{"formula": "Ag1 Al1 Pt1 Ru1", "sg": "F4̄3m", "xc": "DFT-PBEsol", "unit cell dimension a [Å]": 6.158, "volumetric mass density [g cm⁻³]": 12.26, "average nearest-neighbor distance ⟨d_NN⟩ [Å]": 2.667}